First-principles data

Compound & Case & Method & Remark & Potential energy with respect to the substrate at rest and the projectile at infinite separation [eV] \\
\hline
Si(100)-2×1 fully covered by Br-Si-Si-Br dimers & one impact of a neutral 5 eV Cl atom, incident along the normal, aimed at a point 0.1 Å from the highest Si atom, on a line that passes 0.77 Å from Br 2.1 Å above the top and 0.10 Å from Si at the top, slab at 0 K, at the moment of the greatest force on the projectile & r2SCAN meta-GGA & not checked against measurements; one trajectory, not a mean & 2.95 \\